- Ag4VO4 (space group I-4): r2SCAN+rVV10 density 6.97 g cm⁻³, E_compound − E_competing phases 40 meV per atom, cohesion energy 4.32 eV per atom, N(EF) 0.14 per eV per atom
- BeOs2 (space group I4/mmm, no. 139): PBEsol density 18.26 g cm⁻³, N(EF) 0.59 per eV per atom